Computed values

* CsICl2 (R-3m): GW (G0W0 from PBE) computed lowest direct band-gap energy E_dir 4.777 eV
* copper aluminium disulphide (CuAlS2) (#194): HSE06 computed lowest direct band-gap energy E_dir 2.719 eV [expt.: CuAlS2 (chalcopyrite, I-42d): band gap 3.6 eV]
* Al3As2Sb (#156): PBE bulk elastic modulus 59 GPa
* PbLi2GeTe4 (#82): PBEsol (remark: doubtful: the gap is so narrow that the bands may be crossed or inverted) computed lowest direct band-gap energy E_dir 0.631 eV